{"formula": "one N atom replacing one O atom in a-InGaZnO4 cooled at a rate of 3 K ps⁻¹", "case": "at an O site originally bonded to Ga at 1.85 Å, Zn at 1.97 Å, Zn at 2.14 Å, In at 2.21 Å", "xc": "HISS", "remark": "a learned potential made the glass; not checked against measurements, and a related check on crystals missed; one site in one model", "ΔE for filling V_O with ½N2 (q = 0 → -1, EF = E_CBM, negative if favorable) [eV]": -0.74, "ΔE for filling V_O with ½N2 (q = +2 → -1, EF = E_CBM, negative if favorable) [eV]": -1.36}
{"formula": "one F atom replacing one O atom in amorphous In-Ga-Zn oxide (In:Ga:Zn atomic ratio 5:1:6)", "case": "at an O site originally bonded to Zn at 1.94 Å, Zn at 1.97 Å, Zn at 2.03 Å, In at 2.10 Å", "xc": "HSE06", "remark": "a learned potential made the glass; not checked against measurements; one site in one model", "ΔE for filling V_O with ½F2 (q = 0 → +1, EF = E_CBM, negative if favorable) [eV]": -4.91, "ΔE for filling V_O with ½F2 (q = +2 → +1, EF = E_CBM, negative if favorable) [eV]": -4.26}